First-principles data

AgSbH5F (I4mm) / SevenNet-0 (machine-learned potential) / maximum zone-centre phonon frequency ω_max of the modelled cell: 1897 cm⁻¹
In2Sb2TeS5 (Cm) / rVV10 / maximum zone-centre phonon frequency ω_max of the modelled cell: 270.6 cm⁻¹ / enthalpy of mixing ΔH_mix from the P3m1 end members InSbS3 and InSbTe3: 48.49 meV atom⁻¹
ScInN2 (P3m1) / DFT (PBEsol) / maximum zone-centre phonon frequency ω_max of the modelled cell: 577.2 cm⁻¹
Ag3Ca3AsP2 (P-6) / r2SCAN meta-GGA / maximum zone-centre phonon frequency ω_max of the modelled cell: 254.2 cm⁻¹ / enthalpy of mixing ΔH_mix from the P-62m end members CaAgAs and CaAgP: 3.397 meV atom⁻¹
In6AlGaAs6P2 (I4/mmm) / PET-OMat-S (machine-learned potential) / maximum zone-centre phonon frequency ω_max of the modelled cell: 287.8 cm⁻¹ / enthalpy of mixing ΔH_mix from the P4/mmm end members In3GaAs3P and In3AlAs3P: 0.801 meV atom⁻¹
Hf2ZrNi3PdAs4 (Cm) / DFT (PBEsol) / maximum zone-centre phonon frequency ω_max of the modelled cell: 268.8 cm⁻¹ / enthalpy of mixing ΔH_mix from the I-42m end members Hf2ZrNi4As4 and Hf2ZrPd4As4: 5.834 meV atom⁻¹
Al2ScB3N6 (P31m) / MACE-MPA-0 (machine-learned potential) / maximum zone-centre phonon frequency ω_max of the modelled cell: 1003 cm⁻¹
Zn4HgSe3STe (Pm) / PET-OMat-S+D3(BJ) (machine-learned potential) / maximum zone-centre phonon frequency ω_max of the modelled cell: 299.0 cm⁻¹ / enthalpy of mixing ΔH_mix from the R3m end members HgZn4Se4Te and HgZn4S4Te: 6.756 meV atom⁻¹
Pb3Sn5S2Se2Te4 (I4mm) / PET-OMat-S (machine-learned potential) / maximum zone-centre phonon frequency ω_max of the modelled cell: 186.3 cm⁻¹
SnGePt2O8 (Immm) / AM05 / maximum zone-centre phonon frequency ω_max of the modelled cell: 780.5 cm⁻¹
Pb5STeSe3 (Imm2) / GFN1-xTB (tight binding) / maximum zone-centre phonon frequency ω_max of the modelled cell: 260.8 cm⁻¹
Sn2Zn2CaBa (Imm2) / PET-OMat-S (machine-learned potential) / maximum zone-centre phonon frequency ω_max of the modelled cell: 193.1 cm⁻¹
Mo8C3P (P422) / PET-OMat-S (machine-learned potential) / maximum zone-centre phonon frequency ω_max of the modelled cell: 580.9 cm⁻¹
TlGaS2 (I222) / MACE-MPA-0 (machine-learned potential) / maximum zone-centre phonon frequency ω_max of the modelled cell: 319.0 cm⁻¹
TeSe3O8 (C2) / r2SCAN meta-GGA / maximum zone-centre phonon frequency ω_max of the modelled cell: 862.9 cm⁻¹
BaPbHfZrO6 (Cm) / SevenNet-l3i5 (machine-learned potential) / maximum zone-centre phonon frequency ω_max of the modelled cell: 775.0 cm⁻¹